We ran HSE06 on VMoSeS3 (P3m1, No. 156) and found that its theoretical minimum direct band gap is 1.11 eV.
When ThZnAsN (P4/nmm, No. 129) is calculated with HSE06, the theoretical minimum direct band gap is 1.00 eV.
When perovskite CaHfO3 is calculated with HSE06, the theoretical minimum direct band gap is 6.15 eV, the crystallographic density D_x is 6.96 g/cm3 and the E_hull (compound itself excluded from the hull) is -34 meV/atom.
When Na3AgO2 (Ibam, No. 72) is calculated with HSE06, the theoretical minimum direct band gap is 2.48 eV.
We ran HSE06 on Cs3TaS4 (Pnma, No. 62) and found that its theoretical minimum direct band gap is 3.95 eV, its crystallographic density D_x is 3.93 g/cm3 and its E_hull (compound itself excluded from the hull) is -218 meV/atom.
We ran HSE06 on Sr2ZnO2Cl2 (I4/mmm) and found that its theoretical minimum direct band gap is 5.09 eV, its crystallographic density D_x is 4.48 g/cm3 and its E_hull (compound itself excluded from the hull) is 26 meV/atom.
When Li2ZnSiSe4 (I-4, No. 82) is calculated with HSE06, the theoretical minimum direct band gap is 3.75 eV, the crystallographic density D_x is 3.82 g/cm3 and the E_hull (compound itself excluded from the hull) is -8 meV/atom.
When Na2Sr2W3O12 (P1, No. 1) is calculated with HSE06, the theoretical minimum direct band gap is 5.80 eV, the crystallographic density D_x is 5.20 g/cm3 and the E_hull (compound itself excluded from the hull) is 49 meV/atom.